* Ga2AlN3 [P3m1], neutral Al vacancy (site 1 of 2), 36-atom cell, from the pure elements: LDA (remark: doubtful: it includes the strain energy of another functional's geometry) ΔEf 9.64 eV
* In₂Al₄N₅P [P3m1], neutral Va_Al (site 4 of 4), 36-atom cell, μi = μi(pure element): LDA (remark: doubtful: it includes the strain energy of another functional's geometry) ΔEf 1.82 eV
* ordered CoGe₀.₅Si₀.₅ [P2₁], neutral Nᵢ, 32-atom cell, μi = μi(pure element): GGA-PBE (remark: doubtful: it includes the strain energy of another functional's geometry) ΔEf 2.82 eV
* ordered Al₀.₂₅Ga₀.₇₅P [P4̄3m], neutral Va_P, 32-atom cell, μi = μi(pure element): PET-OMat-S+D3(BJ) (machine-learned potential) ΔEf 3.41 eV
* InGaNAs [P3m1], neutral Va_As, 36-atom cell, μi = μi(pure element): PET-MAD-S 1.6 (machine-learned potential) ΔEf 2.26 eV
* rock-salt AgCl [Fm-3m], neutral Ag interstitial, 32-atom cell, Ag-rich: WC (remark: doubtful: it includes the strain energy of another functional's geometry) ΔEf 1.50 eV
* β-silicon nitride, neutral Va_N (site 1 of 2), 28-atom host supercell, Si-rich regime: vdW-DF-cx (remark: doubtful: it includes the strain energy of another functional's geometry) ΔEf 3.68 eV
* ordered In₀.₅Ga₀.₅P₀.₂₅As₀.₇₅ [Pmm2], neutral In_P, 32-atom cell, μi = μi(pure element): PET-MAD-S 1.6 (machine-learned potential) ΔEf 2.39 eV
* B₃N₂P [P3m1], neutral Va_B (next to 3 N), 24-atom cell, μi = μi(pure element): r²SCAN ΔEf 3.29 eV
* ordered W₀.₇₅Mo₀.₂₅S₂ [Pmm2], neutral Mo_W (site 1 of 3), 24-atom cell, μi = μi(pure element): PET-OMat-S (machine-learned potential) (remark: doubtful: it includes the strain energy of another functional's geometry) ΔEf -0.22 eV
* ordered GaSe₀.₇₅S₀.₂₅ [P3m1], neutral Va_Ga (site 4 of 4), 32-atom cell, μi = μi(pure element): r2SCAN+D3(BJ) ΔEf 2.88 eV
* ordered Ge₀.₅Si₂.₅N₄ [I4̄], neutral Va_Si (site 1 of 2), 28-atom cell, μi = μi(pure element): PET-OMat-S (machine-learned potential) ΔEf 10.11 eV
* ordered TiSi₀.₅Ge₀.₅ [Pmmm], neutral Va_Si, 32-atom cell, μi = μi(pure element): GGA-PBEsol ΔEf 2.10 eV
* HfTi₂N₃ [Immm], neutral Va_N (site 1 of 2), 30-atom cell, μi = μi(pure element): PET-MAD-S 1.6 (machine-learned potential) ΔEf 2.88 eV
* TiCuAl₄ [I4̄m2], neutral Nᵢ, 24-atom cell, μi = μi(pure element): GGA-PBEsol (remark: doubtful: it includes the strain energy of another functional's geometry) ΔEf -0.65 eV
* Nb₂CO [R3̄m], neutral Nᵢ, 28-atom cell, μi = μi(pure element): GGA-PBEsol ΔEf -0.33 eV
* NbWCN [Pmm2], neutral C_N, 32-atom cell, μi = μi(pure element): GGA-PBE (remark: doubtful: it includes the strain energy of another functional's geometry) ΔEf 1.48 eV
* ordered GaTe₀.₅Se₀.₅ [P6̄m2], neutral Va_Ga (next to 1 Ga and 3 Se), 32-atom cell, μi = μi(pure element): SevenNet-0+D3(BJ) (machine-learned potential) ΔEf 1.82 eV
* Ge [P-3m1], neutral Ge interstitial, under +1.5% of biaxial strain in the (0001) plane, 36-atom cell, from the pure elements: SevenNet-0 (machine-learned potential) ΔEf 1.22 eV
* Ga₂BAs₃ [P3m1], neutral Bᵢ, 24-atom cell, μi = μi(pure element): MACE-MPA-0 (machine-learned potential) ΔEf 1.05 eV
* graphite (carbon) [P6₃/mmc], neutral Va_C (site 1 of 2), 48-atom cell, μi = μi(pure element): SCC-DFTB+LJ (tight binding) (remark: doubtful: it includes the strain energy of another functional's geometry) ΔEf 8.33 eV
* Lu₂FeAl₃ [R3̄m], neutral Va_Fe, 24-atom cell, μi = μi(pure element): MACE-MPA-0 (machine-learned potential) ΔEf 1.02 eV
* In₅AlSb₆ [Pmm2], neutral Va_In (site 2 of 3), 24-atom cell, μi = μi(pure element): GGA-PBEsol (remark: doubtful) ΔEf 2.23 eV
* MgTa2O6 [P42/mnm], neutral O vacancy (site 1 of 2), 36-atom cell, from the pure elements: SevenNet-0 (machine-learned potential) ΔEf 5.84 eV
* ordered Ge₀.₂₅Si₀.₇₅O₂ [Immm], neutral Va_Si (site 1 of 2), 36-atom cell, μi = μi(pure element): revPBE+D3(BJ) (remark: doubtful: it includes the strain energy of another functional's geometry) ΔEf 13.55 eV
* SnPb₃Se₄ [Pm3̄m], neutral Va_Pb, 32-atom cell, μi = μi(pure element): r²SCAN ΔEf 2.30 eV
* ordered TiMo₀.₅W₀.₅H [Cm], neutral W_Mo, 24-atom cell, μi = μi(pure element): r²SCAN (remark: doubtful: it includes the strain energy of another functional's geometry) ΔEf 0.15 eV
* TiSiC₂ [P1], neutral Va_Si (site 2 of 4), 48-atom cell, μi = μi(pure element): SevenNet-l3i5 (machine-learned potential) ΔEf 3.50 eV
* B2 AlIr, neutral Bᵢ, 32-atom host supercell, Al-rich regime: GGA-PBE ΔEf 4.24 eV
* SnSiO4 [C2221], neutral Cu interstitial, 24-atom cell, from the pure elements: revTPSS (remark: doubtful: it includes the strain energy of another functional's geometry) ΔEf 2.05 eV
* ordered W₀.₂₅Mo₀.₇₅S₂ [Pmm2], neutral W_Mo (site 1 of 3), 24-atom cell, μi = μi(pure element): optB88-vdW (remark: doubtful: it includes the strain energy of another functional's geometry) ΔEf 0.11 eV
* MnB₂ (manganese diboride) [P6/mmm], neutral Va_B, 24-atom host supercell, B-rich regime: r²SCAN (remark: doubtful: it includes the strain energy of another functional's geometry) ΔEf 0.78 eV